First-principles data

Crystal, Symmetry, Case, Method, Result
La2CoSi, P63/mmc, -, r2SCAN, theoretical band gap 0.00 eV
Pr7O8Te2, "R-3m, No. 166", -, r2SCAN+D4, formation energy -3.19 eV/atom
Yb2Pa2O7, "Fd-3m, No. 227", -, r2SCAN, formation energy -3.68 eV/atom
Y2Te2S, R-3m, interstitial H, "the study of a defect (r2SCAN+rVV10, against HSE06's band edges)", "defect's formation energy in mid-gap, under the growth that favours it 1.14 eV"